Calculated properties

According to rev-vdW-DF2, Lu2CAt2 [P-3m1] has a volume of 26.5 Å³ per atom. At the HSE level, Sr8S2Te5Se [Immm] shows a formation energy referenced to the Cmmm phases of Sr4SSe3 and Sr4STe3 of 21.98 meV atom⁻¹. At the r2SCANh level, SrB2C2 [I4/mcm] shows a volume of 11.8 Å³ per atom. At the AM05 level, the (1 0 1) Ge2Si surface [I41/amd] (11.6 Å film, hydrogen-capped) shows an electron affinity (EA) of 3.17 eV.